NiRhPt2 [I4/mmm]; r²SCAN; interband ε_2 at 0.5 eV 122; interband ε_2 at 0.75 eV 91; interband ε_2 at 1 eV 72; interband ε_2 at 1.25 eV 58; interband ε_2 at 1.5 eV 45; interband ε_2 at 2 eV 31